DFT results

Formula; Symmetry; Functional; Result
Cs5KAsI3; C2/m, No. 12; r²SCAN+rVV10; total magnetic moment per atom 0.00 Bohr magnetons per atom
ZrV2O6; I4/mmm, No. 139; r²SCAN+U; "largest atom-resolved magnetic moment 0.69 Bohr magnetons; magnetisation μ_0M 0.00 T; energy of the lowest non-ferromagnetic order relative to the ferromagnetic state -9 meV per magnetic atom"